Calculated properties

With G0W0@ωB97X-D3(BJ)//ωB97X-D3(BJ), we obtain for gaseous CrO2Cl(NH2) (name: amidochlorodioxochromium) (remark: not checked against measurements) an IE of occupied level 7, numbered from the top with degenerate levels merged of 14.0 eV, an IE of occupied level 8, numbered from the top with degenerate levels merged of 14.3 eV, an IE of occupied level 9, numbered from the top with degenerate levels merged of 15.0 eV, an IE of occupied level 10, numbered from the top with degenerate levels merged of 15.1 eV, an IE of occupied level 11, numbered from the top with degenerate levels merged of 15.7 eV and an IE of occupied level 12, numbered from the top with degenerate levels merged of 18.3 eV.
Calculations on the La_Zr–N_O complex in zircon (O₄SiZr) (charge +1, spin 1/2, about C1 symmetry, nucleus: N with 1 O at 1.37 Å, 1 Si at 1.81 Å, 1 Zr at 2.26 Å and 1 La at 2.64 Å, part of the defect and with the most spin) with PBEsol on HSE06 geometries (remark: a lower, rearranged state exists) yield an isotropic part of the nitrogen-14 hyperfine tensor of 26.4 MHz, a ¹⁴N dipolar HFCC A_dip (A∥ = A_iso + 2A_dip) of 31.0 MHz, a ¹⁴N nuclear quadrupole coupling constant of -5.93 MHz and a site spin magnetisation (Voronoi-cell integration) of 0.575 electrons.
With r2SCAN on HSE06 geometries, we obtain for Ti on La's site in hexagonal La2O3 in P-3m1 (charge +2, spin 1/2, about Cs symmetry, nucleus: La with 7 O at 2.33 to 2.76 Å, 2.76 Å from the atom with the most spin, mean of 2 alike) a site spin magnetisation (Voronoi-cell integration) of -0.005 electrons.
With r2SCAN, we obtain for the aluminum antimonide AlSb in F4̄3m (in tension along [111], other stresses relaxed) an elastic strain energy per atom under a tensile strain of 15% of 170.2 meV per atom, an elastic strain energy per atom under a tensile strain of 17.5% of 218.8 meV per atom and an elastic strain energy per atom under a tensile strain of 20% of 267.2 meV per atom.